Calculated properties

interstitial H near the interface of amorphous HfO2 on monolayer WS2 (0.4 Å into the monolayer WS2 from interface 1, bonded to 1 O at charge +1, bonded to 1 Hf at charge -1) was studied in HISS (remark: one site in one model; its depth differs with its charge; the same calculation in HSE06 missed its lab check), where its Hubbard U of the defect level, U_eff, with q = 0 as the middle charge state equals -3.46 eV.
(Y, V):ZrO₂, antipolar orthorhombic Pbca, Y/(all cations) = 9.38%, V/(all cations) = 9.38% (stress-free, Zr₂₆Y₃V₃O₆₄ SQS supercell, one configuration) was studied in HSE06 on r2SCAN+rVV10 geometries (remark: not checked against measurements; the polar phase is strongly distorted), where its HOMO energy relative to the polar Pca2_1 phase, anion-aligned equals 0.02 eV and its anion-aligned conduction band edge, with the polar Pca21 phase's conduction band edge as zero equals -0.42 eV.
Within ωB97M-V/SMD//B3LYP-D4, attack by HF(aq) on the SiON model cluster Si(OH)₃-OSi(NH₂)₃ with rupture of the Si–O bond (microsolvated by 3 extra waters, 1 mol/L etchant, associative route) (remark: this method missed its lab check) is found to have a Gibbs free energy of association of the separated reactants into the reactant complex at 25 °C of -15.2 kJ mol⁻¹, a G_rel of the 1st TS (forming Si–F bond, 25 °C, zero at separated reactants) of 18.9 kJ mol⁻¹, a G(adduct intermediate) − G(separated reactants) at 25 °C of -8.1 kJ mol⁻¹, a Gibbs energy at 25 °C of the second transition state, where the silicon–oxygen bond breaks, referenced to infinitely separated reactants of 26.8 kJ mol⁻¹ and a product-complex free energy at 25 °C, referenced to the free reactants of 5.6 kJ mol⁻¹.
K_Al in Al₂Pt (Fm3̄m) was studied in r2SCAN meta-GGA (remark: not checked against measurements), where its solution energy of K relative to bulk K and bulk Al equals 3.84 eV.
Ir(CF₃C(O)CC(CF₃)O)(CO)₂(ads) → Ir(CO)₂(ads) + CF₃C(O)CC(CF₃)O(ads) on Ir(100) was studied in optB88-vdW//rev-vdW-DF2 (remark: this method puts whole depositions too far uphill), where its ΔrE for separately adsorbed species equals -0.40 eV.
Within r2SCAN meta-GGA, an O atom (bonded to 1 In and 2 Ga; 2.87 Å from the defect) at an O vacancy holding one H (charge +1; as H on metal; the missing O was bonded to 1 In, 1 Ga and 1 Zn; nearest metals Ga at 1.9 Å, In at 2.1 Å, Zn at 2.2 Å, Ga at 3.5 Å and Zn at 3.6 Å) in amorphous indium gallium zinc oxide with an atomic ratio of In:Ga:Zn = 1:4:1 (remark: not checked against measurements; a learned potential made the glass; without the cell's charged background, about 0.2 eV higher per unit of positive charge; with the core hole its sign may differ) is found to have an initial-state contribution to the O 1s binding energy shift from the average over O atoms in the defect-free film of 0.29 eV and an initial-state contribution to the O 1s binding energy shift, referenced to the same atom with no defect present of 0.16 eV.
Within r2SCAN+rVV10, the reaction Ge-H* + TiCl4 → Ge-Cl* + TiHCl3 (ligand's swap with surface hydrogen) on Ge(100)-(2×1), with one H on each dimer atom (1.28 nm² cell) (remark: not checked against measurements) is found to have an activation energy with respect to the adsorbed reactant of 1.12 eV, a ΔETS with reactants at infinite separation as reference of 0.70 eV, a reverse reaction barrier relative to the adsorbed product state of 0.08 eV and an effective energy barrier including the desorption step (largest climb from any state to any later state) of 1.60 eV.
An O atom (bonded to 3 In and 1 Ga; 3.85 Å from the defect) at an O vacancy holding two H (charge +2; as one H on metal and a hydroxyl; the missing O was bonded to 1 In and 2 Ga; nearest metals Ga at 1.8 Å, Ga at 2.0 Å, In at 2.6 Å, In at 3.3 Å and In at 3.3 Å) in indium gallium oxide (amorphous, 2 In per 1 Ga) was studied in r2SCAN meta-GGA (remark: such values missed their lab check; a learned potential made the glass; includes a lasting rearrangement of the glass; the sign means little, as η is near 1), where its nuclear quadrupole coupling constant C_Q of ¹⁷O equals 2.62 MHz and its EFG asymmetry parameter η equals 0.97.
An ordered monolayer of the thiol C12H10S (R-SH → RS* + ½ H2, R = biphenyl-4-yl) on Rh(111) (clean surface) (grafting density 4.02 molecules/nm², 2 per simulation cell) was studied in rev-vdW-DF2 (remark: this kind of calculation missed its lab check), where its monolayer thickness (top atom of the uncoated surface to top atom of the molecules, excluding H) equals 9.2 Å.
Within r2SCAN meta-GGA, an O atom (bonded to 2 In and 1 Ga; to 2 In and 2 Ga without the defect; 3.01 Å from the defect) at interstitial H (charge +1; as a hydroxyl; nearest metals In at 2.5 Å, Ga at 2.7 Å, In at 2.7 Å, In at 2.8 Å and Ga at 2.9 Å) in indium gallium oxide (amorphous, 1 In per 1 Ga) (remark: not checked against measurements; a learned potential made the glass; without the cell's charged background, about 0.2 eV higher per unit of positive charge; with the core hole its sign may differ) is found to have an initial-state contribution to the O 1s binding energy shift from the average over O atoms in the defect-free film of -0.10 eV and an initial-state contribution to the O 1s binding energy shift, referenced to the same atom with no defect present of -0.20 eV.
Zn_Ni in Ni₃Si (Pm3̄m) was studied in RPBE on r2SCAN geometries (remark: not checked against measurements), where its solution energy of Zn relative to bulk Zn and bulk Ni equals 0.40 eV.
Within transition-state theory on HSE06-D3(BJ)//r2SCAN+rVV10, the reaction SiH2Cl2(g) → SiH2Cl* + Cl* (dissociative adsorption; SiH2Cl goes to the In adatom and Cl to the In rest atom) at an adatom and the nearest rest atom (bare In and bare In) on clean InN(0001)-2×2 with In adatoms (1.30 nm² cell) (remark: r2SCAN+rVV10 missed its lab check on barriers; a lower path may exist; the path was followed in a higher electronic state) is found to have a log10 of the reaction rate per free site in s⁻¹ from the gas at 1 Torr and 400 °C of 3.0, a log10 of the reaction rate per free site in s⁻¹ from the gas at 1 Torr and 550 °C of 2.8, a log10 of the reaction rate per free site in s⁻¹ from the gas at 1 Torr and 700 °C of 2.7, a log10(k/s⁻¹) from the adsorbed state at 400 °C of 8.5, a log10(k/s⁻¹) from the adsorbed state at 550 °C of 9.2 and a log10(k/s⁻¹) from the adsorbed state at 700 °C of 9.7.
An O atom (in C5H7O2; bonded to C, and to 2 Zr of the surface) of reacted acetylacetone (enol) (split into C5H7O2 (on Zr) and H (on O)) on bare monoclinic-phase ZrO₂ (001) substrate (adsorbed at an areal density of 0.93/nm²) was studied in PBEsol ΔSCF on r2SCAN+rVV10 geometries (remark: its lab check passed, but had no case like this; the surface is metastable, as it has a lower form; other products may be lower), where its EB(O 1s) (adsorbate-free surface E_vac = 0, calibrated to one experimental line) equals 538.01 eV and its O 1s core-level shift with respect to the substrate line equals 2.19 eV.
Within r2SCAN on r2SCAN+rVV10 geometries, a Si atom (in Cl3Si; bonded to 3 Cl, and to O of the surface) of reacted SiCl4 (split into Cl3Si (on O) and Cl (on In)) on (111)-oriented bixbyite In₂O₃ with a bare surface (adsorbed at an areal density of 0.56/nm²) (remark: other products may be lower) is found to have a ground-state q_Bader(Si) of 2.98 e, a Bader charge of Si with the core hole (hole charge included) of 2.63 e and a gain in QTAIM electron population of the adsorbate due to the core hole (exaggerates the charge transfer) of 0.30.
Within CCSD(T)//ωB97X-D3(BJ), the gas-phase dissociation La(OMe)3 → La(OMe)2 + OCH3 (remark: not checked against measurements) is found to have a D_0 of 4.65 eV.
Within PBEsol ΔSCF on r2SCAN+rVV10 geometries, an O atom (in C5MoO5; bonded to C; one of 5 alike) of reacted Mo(CO)6 (split into C5MoO5 (on Cu) and CO (on Cu)) on adsorbate-free Cu (100) facet (adsorbed at an areal density of 0.99/nm²) (remark: its lab check passed, but had no case like this; other products may be lower) is found to have an O 1s core-level binding energy (CLBE, Fermi-level reference, aligned to one measured peak) of 532.15 eV.
the aqueous [CrO₃(C₂H₅NO₂)] complex (tetrahedral, singlet, ligand bound by 1 carboxyl O, protonated at amine N; ligand, in any protonation state: glycinate) was studied in ωB97M-V/SMD//B3LYP-D4 with no outer waters, where its HOMO energy equals -10.847 eV, its LUMO level (possibly a diffuse orbital) equals -0.821 eV, its continuum solvation energy equals -188.4 kJ mol⁻¹ and its dipole magnitude equals 17.42 D.
the third intermediate in the aqueous cleavage of the Ge-N bond of GeF3-NHGe(OH)3 (a cluster model of the oxidised surface of a nitride of Ge) by water (3 further explicit waters, in pure water, associative path; at this point: adduct) was studied in B3LYP-D4/C-PCM, where its Ge–N_LG distance (LG: leaving group) equals 1.944 Å, its internuclear separation R(Ge–O) of the new bond equals 1.785 Å and its new bond–leaving group bond angle equals 120 deg.
Within RPBE//rev-vdW-DF2, the elementary step SiH₄(ads) + I(ads) → SiH₃(ads) + HI(ads) on Si-terminated TaSi₂(101̄2) at a precoverage of 6.5 I nm⁻² (in-plane cell area 1.53 nm²) (remark: the surface itself rearranges; an adsorbed state may be short-lived; the barrier may be far too high, as the path may not begin at the reactant's lowest pose; the search may have missed a lower arrangement of the layer) is found to have an activation barrier from reactants adsorbed at infinite separation of 1.79 eV.
SiCl₂F₂* dissociation to SiCl₂F* + F* over Si-terminated HfSi(210) (lattice constants b < c < a) was studied in rev-vdW-DF2 (remark: not checked against measurements), where its ΔrE for separately adsorbed species equals -1.72 eV.
Within rev-vdW-DF2, the band of the torsion of OH bonded to Si (2 modes per cell) at the reacting site before the step Zr-O-H* + HfCl4 → Zr-O-HfCl3* + HCl (earlier: ZrCl4 binds at O-H and loses Cl as HCl, then H2O replaces the grafted group's Cl with OH, releasing HCl (three times)) on OH-terminated α-cristobalite SiO₂(101) with 4.9 single Si-OH groups per nm² (in-plane cell area of 1.6 nm²) (remark: such values missed their lab check in r2SCAN+rVV10) is found to have an intensity-weighted mean harmonic frequency of 804 1/cm.
The (Sc_Hf–Si_Hf) defect complex in monoclinic HfO₂ (P2₁/c) (charge 0, spin 1/2, about C1 symmetry, nucleus: Sc with 6 O at 2.05 to 2.27 Å, part of the defect, 3.04 Å from the atom with the most spin) was studied in r2SCAN on HSE06 geometries (remark: not checked against measurements; a lower, rearranged state exists), where its eQV_zz/h at the ⁴⁵Sc nucleus equals -34.1 MHz.
Within r2SCAN molecular dynamics, the recoil ejection of SiBr from the surface of Si(100)-(2×1), with one H on each dimer atom, then modified (H replaced by Br: 6.8 per nm²) (kick along the outward normal to the group SiBr as a whole, which has 3 Si-Si bonds to the surface and whose Si lies 2.10 Å below the highest atom, 1.18 nm² cell at 0 K, one trajectory after a recoil of 16.44 eV) is found to have a restoring force on SiBr at 9.62 fs of 3.37 eV/Å, a restoring force on SiBr at 19.75 fs of 4.61 eV/Å, a restoring force on SiBr at 30.22 fs of 4.14 eV/Å, a restoring force on SiBr at 43.05 fs of 2.01 eV/Å, a restoring force on SiBr at 54.62 fs of 1.72 eV/Å and a restoring force on SiBr at 66.84 fs of 1.72 eV/Å.
the aqueous conversion of [Ce(C2H4NO2)2(OH)(H2O)3] (dodecahedral, doublet, ligand bound by 2 amine N and 2 carboxyl O) to [Ce(C2H4NO2)2(OH)(H2O)3] (pentagonal bipyramidal, doublet, ligand bound by 1 amine N and 2 carboxyl O) (ligand, in any protonation state: glycinate) was studied in LC-ωPBE-D3(BJ)/SMD//B3LYP-D4 with no outer waters (remark: not checked against measurements), where its standard Gibbs free energy change at 25 °C equals -0.1 kJ mol⁻¹.
nitrogen substituting for oxygen together with added hydrogen near the amorphous SiO₂/amorphous InGaZnO₄ interface (1.3 Å from interface 1 on the amorphous InGaZnO₄ side) was studied in HISS (remark: one site in one model; a metastable level in HSE06; the glass itself may hold the carrier; the passivant doesn't stay bonded at the defect; includes a wider rearrangement of the stack; an unsure charge correction; the same calculation in HSE06 missed its lab check), where its defect level (+6/+5) above EV of a-InGaZnO₄ equals 2.88 eV and its defect level (+4/+3) above EV of a-InGaZnO₄ equals 3.40 eV.
the gas-phase electron-impact process CoCl₂·thf + e⁻ → CoCl₂⁺ + thf + 2 e⁻ (thf: tetrahydrofuran) was studied in B2GP-PLYP-D3(BJ)//ωB97X-D3(BJ) (remark: not checked against measurements), where its minimum energy thermochemically required for the reaction at 0 K equals 11.70 eV.
N₂H₄ adsorbed on GaN(0001) with OH on 3/4 of the top Ga atoms and H₂O on the remaining 1/4 (coverage 0.95 per nm², reacted: N2H5 (with H from the surface, unbound)) was studied in ωB97M-V//r2SCAN+rVV10 (remark: not checked against measurements; the slab has an unscreened polarization field; the surface is metastable, as it has a lower form; other products may be lower), where its reaction energy for chemisorption from the gas, with reaction at the surface (negative = exothermic) equals -0.94 eV.
Within r2SCAN-D4//rev-vdW-DF2, solid Zr(C6H10NO)2(NEt2)2 (C6H10NO has SMILES CN=C(C)C=C(C)[O-]) (molecular solid crystallizing in C2/c, primitive cell containing 2 formula units) (remark: the same calculation in rev-vdW-DF2 missed its lab check on differences between like compounds; melting and decomposition are ignored; this method overstates metal-organics' vapor pressures, on average over tenfold) is found to have a log₁₀(P_sat/Pa) at 25 °C of -1.6, a log₁₀(P_sat/Pa) at 100 °C of 2.5, a log₁₀(P_sat/Pa) at 150 °C of 4.4, a log₁₀(P_sat/Pa) at 200 °C of 5.9 and a sublimation temperature T_sub at a vapour pressure of 1 mmHg of 365 K.
A (011̄2) slab of SiC (P6₃mc) (4H polytype, 16.5 Å slab, relaxed in the 1×1 cell, a cut that shares one atomic plane's atoms between the two sides, with C outermost on both sides, on one of the slab's two faces, for the C atom 0.17 Å below the outermost atom) was studied in r2SCAN meta-GGA (remark: may depend on the slab's thickness), where its out-of-plane displacement Δz from the bulk site (positive outward) equals -0.19 Å, its in-plane displacement from the bulk position equals 0.87 Å, its QTAIM atomic charge equals -1.34 e, its nearest-neighbor C-C distance equals 1.387 Å and its local magnetic moment equals 0.01 μB.
Within r2SCAN+rVV10, a polar Pca2_1 HfO₂(001) slab between the (110) faces of two tungsten electrodes shorted together (8 cation planes thick, bcc W strained to fit the film, abrupt single-domain model, polarization counted from cubic fluorite, with 1/2 H added for each outermost cation at its top interface, polarized away from the top interface, at the interface that the polarization points away from) (remark: not checked against measurements) is found to have an areal density of H(film)–W(electrode) contacts of 6.4 per nm², a d_min(H_film–W_electrode) of 1.80 Å, an average contact length d_avg from hydrogen in the film to tungsten in the electrode of 1.88 Å, an areal density of O(film)–W(electrode) contacts of 17.8 per nm², a d_min(O_film–W_electrode) of 2.06 Å and an average contact length d_avg from oxygen in the film to tungsten in the electrode of 2.18 Å.
The (Ge_C–Mg_C) defect complex in cubic diamond (C) (total spin moment of 0 μB in the 0 charge state and 1 μB in the -1 charge state) was studied in HSE06 hybrid DFT (remark: it has rearranged away from the named sites; such values missed their lab check), where its E_rel (q = 0, from the q = -1 geometry) equals 1.52 eV, its Huang–Rhys factor S for relaxation in charge state 0 from the geometry of charge state -1 equals 20, its ħΩ (charge 0, 0/-1 configuration coordinate) equals 75 meV, its E_rel (q = -1, from the q = 0 geometry) equals 0.56 eV, its Huang–Rhys factor S for relaxation in charge state -1 from the geometry of charge state 0 equals 8.4 and its ħΩ (charge -1, 0/-1 configuration coordinate) equals 66 meV.
Within RPBE//rev-vdW-DF2, the reaction MoH2Cp2* + H* → MoH2(Cp)* + CpH* on Mo(111) (remark: this method puts whole depositions too far uphill; an adsorbate's ring lies on the surface, and has nearly left its metal) is found to have a ΔrE for separately adsorbed species of -0.34 eV.